{"formula": "Si(100)-(2×1), with one F on each dimer atom", "case": "etch step (*Si)2(*SiF)SiF + CF3(g) → (*Si)(*SiF)SiF(CF3) + *Si• (CF3• breaking the Si-Si back bond), 1.18 nm² cell", "xc": "transition-state theory on r2SCAN+rVV10", "remark": "this method missed its lab check on barriers; a lower path may exist; for an etchant aimed at that atom, though a free one may go elsewhere; semilocal DFT tends to lower or remove radicals' barriers", "log10(r/s⁻¹) for barrier crossing per vacant site from the gas at 1 Torr and 25 °C": -2.7, "log10(r/s⁻¹) for barrier crossing per vacant site from the gas at 1 Torr and 250 °C": -0.9, "log10(r/s⁻¹) for barrier crossing per vacant site from the gas at 1 Torr and 600 °C": 0.2, "log10 of the rate constant in s⁻¹ for passage from the adsorbed state through the TS at 25 °C": 3.6, "log10 of the rate constant in s⁻¹ for passage from the adsorbed state through the TS at 250 °C": 7.1, "log10 of the rate constant in s⁻¹ for passage from the adsorbed state through the TS at 600 °C": 8.9}
{"formula": "amorphous SiO2 with 4.1 OH per nm²", "case": "etch step (*O)SiF3 + Cl2(g) → *OCl + SiClF3(g) (Cl2 breaking the last Si-O back bond; once the site has reacted with 1 HF), at the Si that starts bonded to F at 1.56, F at 1.57, F at 1.58 and O at 1.59 Å, whose 1.59 Å bond breaks, 1.45 nm² cell", "xc": "transition-state theory on RPBE//r2SCAN+rVV10", "remark": "r2SCAN+rVV10 missed its lab check on barriers; a lower path may exist; one patch of a glass that a learned potential made; one site of one small amorphous model; the surface is metastable, as it has a lower form", "log10(r/s⁻¹) for barrier crossing per vacant site from the gas at 1 Torr and 25 °C": -62.9, "log10(r/s⁻¹) for barrier crossing per vacant site from the gas at 1 Torr and 250 °C": -35.1, "log10(r/s⁻¹) for barrier crossing per vacant site from the gas at 1 Torr and 600 °C": -20.2}
{"formula": "H-terminated Ge(111) (one H per surface Ge atom)", "case": "etch step (*Ge)GeH(OH)2 + H2O(g) → *GeH + GeH(OH)3(g) (H2O breaking the last Ge-Ge back bond), A_cell = 1.25 nm²", "xc": "transition-state theory on rev-vdW-DF2//r2SCAN+rVV10", "remark": "r2SCAN+rVV10 missed its lab check on barriers", "log10(r/s⁻¹) for barrier crossing per vacant site from the gas at 1 Torr and 25 °C": -16.9, "log10(r/s⁻¹) for barrier crossing per vacant site from the gas at 1 Torr and 250 °C": -8.6, "log10(r/s⁻¹) for barrier crossing per vacant site from the gas at 1 Torr and 600 °C": -4.1, "log10 of the rate constant in s⁻¹ for passage from the adsorbed state through the TS at 25 °C": -12.4, "log10 of the rate constant in s⁻¹ for passage from the adsorbed state through the TS at 250 °C": -1.7, "log10 of the rate constant in s⁻¹ for passage from the adsorbed state through the TS at 600 °C": 4.0}